Computed values

oxygen vacancy in 5:1:3 amorphous In-Ga-Zn oxide (In:Ga:Zn cation ratio), averaged across samples
functional: HSE06 (relaxed in HSE06) + transition-state theory with r²SCAN prefactors
remark: a learned potential made the glass; not checked against measurements
activation energy of the defect's diffusivity (charge +2, 100 to 400 °C): 1.40 eV

interstitial H in amorphous In-Ga oxide (In:Ga = 1:1), mean over samples
functional: HSE06 (relaxed in HSE06) + transition-state theory with r²SCAN prefactors
remark: a learned potential made the glass; the activation energy is too high, to judge by measurements
activation energy of the defect's diffusivity (charge +1, 100 to 400 °C): 1.43 eV

interstitial H in amorphous In-Ga oxide (In:Ga = 1:5), 180-atom sample no. 1
functional: HISS + transition-state theory with r²SCAN prefactors
remark: a learned potential made the glass; the activation energy is too high, to judge by measurements
activation energy of the defect's diffusivity (charge +1, 100 to 400 °C): 1.42 eV
log10 of the diffusivity's Arrhenius prefactor in cm²/s (charge +1, 100 to 400 °C): -1.5

oxygen vacancy in 3:2:1 amorphous In-Ga-Zn oxide (In:Ga:Zn cation ratio), 174-atom cell, configuration 2
functional: HSE06 (relaxed in HSE06) + transition-state theory with r²SCAN prefactors
remark: a learned potential made the glass; not checked against measurements; the highest saddle's energy is only estimated; corrected for the glass's own relaxation
activation energy of the defect's diffusivity (charge +2, 100 to 400 °C): 1.37 eV
log10 of the diffusivity's Arrhenius prefactor in cm²/s (charge +2, 100 to 400 °C): -1.1